crystal  space group  case  method  result
Ir-Mn compound IrMn  P4/mmm, tetragonal  +1.2% shear deformation between [110] and [001]  HSE06  net magnetic moment 0.2 μB/atom
GaMgSiN₃  Cc, monoclinic  biaxial ε_∥ = -1%, (001) plane  PBEsol  energy relative to the unstrained cell 2.806 meV/atom; mean in-plane stress, positive in tension -4.126 GPa